DFT results

When CsRbIn₂BrCl₅ [Imm2] is calculated with PET-OMat-S+D3(BJ) (machine-learned potential) (remark: without LO-TO splitting), the maximum zone-center phonon frequency (no LO-TO splitting) is 244 cm-1.
When rhombohedral KIO₃ (starting from the R3m structure) is calculated with DFT-r2SCAN, the theoretical density is 4.028 g cm⁻³ and the lattice parameter along the a axis is 6.233 Å. Experiment gives KIO3 (monoclinic) a density of 3.93 g/cm³ (305 K).
When Bi₂Te₃ (bismuth telluride) [R3̄m] (+1% (0001) biaxial strain) is calculated with PBE+D3(BJ), the E_strain is 1.126 meV atom⁻¹ and the mean in-plane stress (negative in compression) is 0.613 GPa.
We ran LDA (VWN) on Ba₂Ag₂CSe [P6̄m2] (remark: doubtful) and found that its D(E) averaged from about 0.2 eV below to about 0.2 eV above EF is 0.102 states/eV per atom.
When Ag₂CuSn intermetallic [Pm] (+2.4% (001) biaxial strain) is calculated with DFT-r2SCAN, the D(E) averaged from about 0.2 eV below to about 0.2 eV above EF is 0.274 states/eV per atom and the mean in-plane stress (negative in compression) is 2.012 GPa.
We ran rev-vdW-DF2 on SiC [P6̄m2] (+1.2% (0001) biaxial strain) and found that its out-of-plane strain normal to (0001) is -0.278 %.
We ran DFT-PBEsol on AlGaP2 [P-4m2] (-2.25% uniaxial strain along [110]) (remark: without LO-TO splitting) and found that its maximum zone-center phonon frequency (no LO-TO splitting) is 437 cm-1.
When PtNi3GeSi3 [Pm] (+4.5% shear strain between [010] and [100]) is calculated with LAK, the D(E) averaged from about 0.2 eV below to about 0.2 eV above EF is 0.274 states/eV per atom.